MgBe$_2$Zn$_2$S$_5$ in R3m by PBEsol → atomic volume 17.8 A^3/atom
AgCuIn$_2$Te$_4$ in I-42m by PBEsol → atomic volume 31.2 A^3/atom